Calculated properties

r²SCAN run on Cs2SiSe4 (C2/m) finished: magnetic moment = 0.00 μB/atom